DFT results

Ba2Nb2O7 (space group C2/m), (110) surface, 6.2 Å film by HISS+SOC → theoretical band-gap energy 6.08 eV
Ta-Cr-Mn compound Ta6Cr5Mn (space group Immm), (001)-oriented surface, 6.5 Å thick by DFT (PBEsol) (remark: doubtful) → spin polarisation of the electronic states near the Fermi level -1.07 %
zirconium platinum selenide Zr2Pt3Se10 (space group P-3m1), neutral selenium on the platinum site (Se_Pt) (site 2 of 2), 45 atoms/cell by vdW-DF2 → density of electronic states g(E) within roughly 0.4 eV on either side of the Fermi level 0.190 states/eV per atom
Ga2In2P3Sb (space group P1), silicon on the gallium site (Si_Ga) (site 2 of 2), site fraction 1/8 by DFT (r2SCAN) → unit-cell edge length a 4.157 Å, unit-cell edge length b 7.138 Å, c 7.145 Å, mean dopant–neighbour distance over the 4 closest atoms 2.375 Å, ΔV_atom/V_atom 0.057 %
Sr-Cu-Sn compound SrCu2Sn (space group P63/mmc), (10-10)-oriented surface, 7.6 Å thick by rev-vdW-DF2 (remark: doubtful) → density of electronic states g(E) within roughly 0.2 eV on either side of the Fermi level 0.586 states/eV per atom
Al3Ca2Ge2PdSr (space group Amm2) by MACE-MPA-0 (machine-learned potential) → volume 21.8 Å^3/atom
barium gold oxide Ba4Au2O (space group I4/mmm) by DFT (PBEsol) → volume 32.0 Å^3/atom
BIn5N3P3 (space group P3m1) by TM (remark: doubtful: it includes the strain energy of another functional's geometry) → E_form 0.08 eV/atom
La2Pt4CuSi3 (space group C222), Ru substituting for Pt (site 1 of 3), 1 in 12 by r2SCAN+rVV10 (remark: doubtful: it includes the strain energy of another functional's geometry) → substitution energy 0.32 eV
InGa5N5Sb (space group P3m1), neutral Ga vacancy (site 5 of 5), 36-atom cell, from the pure elements by DFT (PBEsol) → E_form 5.62 eV
lanthanum yttrium scandium oxide LaY2Sc3O9 (space group P1), calcium on the yttrium site (Ca_Y) (site 1 of 2), site fraction 1/4 by MS2 (remark: doubtful: it includes the strain energy of another functional's geometry) → substitution energy 3.58 eV
Zr-Au-Al-Ga compound Zr2Au2AlGa (space group P-4m2) by N12 → theoretical band-gap energy 0.26 eV
strontium iridium zinc oxide SrIrZnO5 (space group C2/c) by DFT (PBEsol) → density of electronic states g(E) within roughly 0.4 eV on either side of the Fermi level 0.605 states/eV per atom, spin polarisation of the electronic states near the Fermi level -4.80 %, maximum local spin moment 0.548 μ_B
barium bismuth iodide Ba4BiI5 (space group Immm) by DFT (PBEsol) → vt (polycrystal) 1.357 km/s, θD^el 124.7 K
Y-Au compound YAu3 (space group Pmmn), zinc on the gold site (Zn_Au) (site 1 of 2), site fraction 1/24 by r2SCAN+SOC → density of electronic states g(E) within roughly 0.4 eV on either side of the Fermi level 0.349 states/eV per atom
MgIrZn2 (space group I4/mmm), Rh substituting for Ir, 1 in 9 by hybrid DFT (HSE06) → substitution energy -0.46 eV
Nb-Mo-Al compound Nb6Mo5Al (space group C2/m), neutral molybdenum vacancy (V_Mo) (site 3 of 3), 24-atom cell, μi = μi(pure element) by DFT (r2SCAN) → E_form 2.78 eV
Hf2S4Se2Sn (space group P3m1), phosphorus on the sulfur site (P_S) (site 4 of 4), site fraction 1/16 by HSE06+D3(BJ) (remark: doubtful: a missing or small moment may come from starting with too little spin, or none) → theoretical largest energy gap near the Fermi level 0.914 eV, theoretical occupied-unoccupied gap 0.000 eV, total magnetic moment per cell 0.000 μ_B, maximum local spin moment 0.000 μ_B
niobium chromium aluminum carbide Nb3CrAl2C2 (space group P3m1), indium on the aluminum site (In_Al) (15-fold site), site fraction 1/8 by HISS → density of electronic states g(E) within roughly 0.4 eV on either side of the Fermi level 0.276 states/eV per atom
indium gallium aluminum phosphide InGa3AlP5 (space group Imm2) by hybrid DFT (HSE06) → theoretical largest energy gap near the Fermi level 2.113 eV, theoretical occupied-unoccupied gap 2.113 eV
Rh-Pt compound Rh5Pt2 (space group I4/mmm), neutral rhodium vacancy (V_Rh) (site 3 of 3), supercell of 35 atoms, under rhodium-rich conditions by hybrid DFT (HSE06) (remark: doubtful: it includes the strain energy of another functional's geometry) → E_form 2.05 eV
indium gallium antimonide In2GaSb3 (space group C2/m), zinc on the gallium site (Zn_Ga), site fraction 1/4 by DFT-LDA → density of electronic states g(E) within roughly 0.4 eV on either side of the Fermi level 0.395 states/eV per atom
Y-Sc-In compound Y3ScIn4, (110) film, approximately 10 Å thick, with Ga on the outermost In sites by DFT-LDA → density of electronic states g(E) within roughly 0.2 eV on either side of the Fermi level 0.812 states/eV per atom
zirconium gallium nitride Zr3GaN2 (space group P63/mmc), lead on the gallium site (Pb_Ga), site fraction 1/6 by hybrid DFT (HSE06) → substitution energy 0.53 eV